[DFT (r2SCAN)] Pd3CuTe (space group P21/m): absorption cross section per unit volume of a small sphere in water from 400 to 700 nm = 19 μm²/μm³, absorption cross section per unit volume of a small sphere in water from 700 to 1350 nm = 5.1 μm²/μm³